Calculated properties

Q: What does RPBE//rev-vdW-DF2 give for the surface reaction Al(CH3)2Cl(a) → Al(CH3)Cl(a) + CH3(a) on Al-terminated Al3Ta(110) with I preadsorbed at 5.7 atoms nm⁻² (periodic surface cell of 1.4 square nanometres) (remark: the surface itself rearranges; the saddle is mainly another motion than the bond's breaking; the clean surface's value is doubtful; it binds differently on the clean surface)?
A: The difference in gas-referenced transition-state energy between the covered and clean surfaces (covered − clean) is 1.04 eV.

Q: What does DD-RSH-CAM give for Ir on Nb's site in B-Nb2O5 (C2/c) (remark: spin-orbit coupling matters here, and is left out; less sure for a partly filled d or f shell; a charge may not be stable)?
A: The (+3/+2) triple donor level above the valence band is 1.45 eV, the (+3/+2) triple donor level below the conduction band is 3.37 eV, the (+2/+1) double donor level above the valence band is 1.54 eV, the (+2/+1) double donor level below the conduction band is 3.28 eV, the (0/−1) acceptor level above the valence band is 2.78 eV and the (0/−1) acceptor level below the conduction band is 2.03 eV.

Q: What does HSE06 ΔSCF on r²SCAN geometries give for As_Te in sphalerite-type cadmium telluride (charge -1, atom: Te with 4 Cd at 2.82 to 2.89 Å, 4.6 Å from the defect) (remark: such values missed their lab check, which had only other elements)?
A: The binding-energy shift of the Te 3d photoemission peak from its position in the defect-free material is -0.31 eV.

Q: What does transition-state theory with Eckart tunneling on PBE0-D3(BJ)//ωB97X-D3(BJ) give for the protonolysis reaction NbCl4F(g) + HF(g) → NbCl3F2(g) + HCl(g) (remark: the same calculation in ωB97M-V missed its lab check on rates)?
A: The common logarithm of the high-pressure limiting rate coefficient in cm³ molecule⁻¹ s⁻¹ at 100 °C is -13.5, the common logarithm of the high-pressure limiting rate coefficient in cm³ molecule⁻¹ s⁻¹ at 200 °C is -13.4, the common logarithm of the high-pressure limiting rate coefficient in cm³ molecule⁻¹ s⁻¹ at 300 °C is -13.2 and the common logarithm of the high-pressure limiting rate coefficient in cm³ molecule⁻¹ s⁻¹ at 400 °C is -13.1.

Task: estimate the DFT (r2SCAN) result for substitutional W on Al sites at the RuAl(110)/3C-SiC(111) interface (Si-terminated SiC) (interfacial solute density of one atom per 1.64 nm², 13:20 surface cells in coincidence at 16.1°, SiC side strained by 0.8% and -1.3%) (remark: not checked against measurements; an idealized interface, with no sites tried inside the SiC; the host has moments that may be an artifact).
Answer: free-surface segregation energy from a substitutional site in bulk RuAl (negative if bound), solute on the RuAl fracture surface -0.07 eV

Task: estimate the HSE06 ΔSCF on r²SCAN geometries result for the (Zr_Y–v_Y) defect complex in cubic yttrium(III) oxide (#206) (charge -2, on the Y site with 6 O at 2.28 Å and the Y site with 6 O at 2.25 to 2.33 Å, atom: O with 1 Zr at 2.08 Å and 2 Y at 2.18 to 2.19 Å, 2.1 Å from the defect) (remark: such values missed their lab check).
Answer: binding-energy shift of the O 1s photoemission peak from its position in the defect-free material -0.79 eV

Task: estimate the r²SCAN+rVV10 result for the reaction F* + H* → HF(g) (recombinative desorption) at two top atoms that face each other across a trough (Si-F and Si-H) on otherwise H-covered Si(110) (1.25 nm² cell) (remark: this method missed its lab check on barriers; a spin crossing wasn't calculated; no saddle was found).
Answer: E_act 3.31 eV and energetic span of the reaction path, desorption included (largest rise from any state to a later one) 3.31 eV

Task: estimate the hybrid DFT (HSE06) result for S on O's site next to S on O's site in α-quartz SiO2 (P3221) (in its lowest form at each charge) (remark: depends on the cell's size; not checked against measurements).
Answer: ΔEf (q = +2, EF = E_VBM) at a hydrostatic volume change ΔV/V0 = -1.5% 43 meV, ΔEf (q = +2, EF = E_VBM) at a hydrostatic volume change ΔV/V0 = +1.5% -26 meV, formation energy at -2% (001) biaxial strain relative to the unstrained crystal, charge state +2, Fermi level at the valence band maximum 207 meV, formation energy at +2% (001) biaxial strain relative to the unstrained crystal, charge state +2, Fermi level at the valence band maximum -108 meV, strain-induced shift in formation energy for the lowest-energy defect orientation, uniaxial stress along [100], -1% strain, q = +2, EF = E_VBM 46 meV and strain-induced shift in formation energy for the lowest-energy defect orientation, uniaxial stress along [100], +1% strain, q = +2, EF = E_VBM -14 meV

Q: What does RPBE-D3(0) on r²SCAN+rVV10 geometries give for an isolated N2 molecule on free-standing monolayer 1H-MoS2 with two missing S atoms, one from each face and as near each other as the lattice allows (remark: r2SCAN+rVV10 missed its lab check on the few such cases measured; the gas bonds to the opening on its way, and may stay there; the molecule can also react with the sheet; partly strain, at r2SCAN+rVV10's lattice constant)?
A: The ΔE (free gas → permeation TS) is 0.85 eV and the through-plane migration barrier (physisorbed state → TS) is 1.00 eV.

Q: What does HSE06 ΔSCF on r²SCAN+rVV10 geometries give for an F atom (in F4Mo; bonded to Mo; F-Mo 1.82 Å) of reacted MoF6 (split into F3Mo (on N) and 3 × F (on Si)) on bare β-Si3N4 (0001) surface (θ = 0.67 nm⁻²) (remark: not checked against measurements; the surface is metastable, as it has a lower form; other products may be lower; less sure, as electrons probably drifted into a level that the hole pulls down)?
A: The EB(F 1s) − EB(F 1s, F bonded to Mo in MoF6 gas) is -1.34 eV.

Task: estimate the LAK on r²SCAN geometries result for Sb-doped cubic SrTiO3 (Pm-3m) with 3.7% of the Ti sites substituted (6.2×10²⁰ cm⁻³) (periodic neutral impurities, r2SCAN lattice of the undoped host, spin-orbit coupling neglected) (remark: the same calculation in HSE06 missed its lab check; forms that distort the whole host were lower).
Answer: calculated doping-induced band gap change between the host-like band edges 0.110 eV

Task: estimate the hybrid DFT (HSE06) result for W_Zn-H complex near the a-Al2O3/a-InGaZn4O7 interface (6.9 Å into the a-InGaZn4O7 from interface 1) (remark: one site in one model; one charge is only metastable; the glass itself may hold the carrier; a lower state of another sort isn't counted; not checked against measurements).
Answer: ε(+4/+3) − E_VBM, a-InGaZn4O7 2.68 eV

Q: What does PBEsol ΔSCF on r²SCAN geometries give for the (Li_Ga–Sn_Ga) defect complex in monoclinic gallia (charge -1, on the Ga site with 6 O at 1.94 to 2.07 Å, atom: O with 1 Ga at 1.80 Å, 1 Sn at 1.97 Å and 1 Li at 2.07 Å, 2.0 Å from the defect) (remark: such values missed their lab check)?
A: The oxygen 1s core-electron binding energy minus its value at the same site in the defect-free lattice is -0.77 eV and the ΔEB(O 1s) relative to the perfect-crystal O site average is -0.99 eV.

Q: What does LAK on r²SCAN geometries give for a Ga atom (bonded to 4 O; 3.22 Å from the defect) at an O vacancy holding one H (charge -1; as H on metal; the missing O was bonded to 1 In and 2 Ga; nearest metals Ga at 1.9 Å, Ga at 1.9 Å, Zn at 3.0 Å, Ga at 3.1 Å and Ga at 3.2 Å) in a-InGaZnO (In:Ga:Zn = 1:2:1) (remark: such values missed their lab check; a learned potential made the glass; it may ionize in a larger cell; metals trap two of the electrons, and in HSE06 such forms are almost never as stable as charge +1; includes a lasting rearrangement of the glass)?
A: The C_Q (e²qQ/h) of ⁷¹Ga is 16.2 MHz.

Q: What does r²SCAN + T-matrix and Boltzmann transport give for Co_Zn in indium gallium zinc oxide (#160) (ordered structure, charge state +1, 4 unpaired electrons, phonon-carrier scattering neglected, directionally averaged) (remark: this method missed its lab check on dopants that give free carriers; the defect's scattering is probably a little low; leaves out scattering by the defect's spin or reorientation; the change in the bonds probably reaches beyond the atoms calculated; the real, disordered material conducts heat much less well)?
A: The kL (300 K, defect conc. 1e17 cm⁻³) is 24.0 W m-1 K-1, the phonon heat conductivity for 1 × 10¹⁸ defects per cubic centimetre at 300 K is 24.0 W m-1 K-1, the κL at 300 K with 1 × 10¹⁹ defects/cm³ is 23.8 W m-1 K-1, the lattice thermal conductivity at 300 K for a defect concentration of 1 × 10²⁰ cm⁻³ is 22.4 W m-1 K-1 and the kL (300 K, defect conc. 1e21 cm⁻³) is 16.8 W m-1 K-1.

Q: What does LAK on r²SCAN geometries give for the F-43m phase of ZnSe with Li-for-Zn substitution at 6.25% of the Zn positions (doping level 1.4×10²¹ cm⁻³) (periodic neutral impurities, r2SCAN lattice of the undoped host, spin-orbit coupling neglected) (remark: not checked against measurements)?
A: The valence-band shift ΔEv relative to the undoped crystal, aligned at the host cores is 0.079 eV, the spectral weight retained by the valence band edge is 98 %, the Li-projected weight of the valence-band edge is 0.6 %, the doping-induced conduction band edge shift (aligned at the host cores) is 0.207 eV, the Bloch spectral weight of the CB edge is 96 % and the Li character at the bottom of the conduction band is 0.5 %.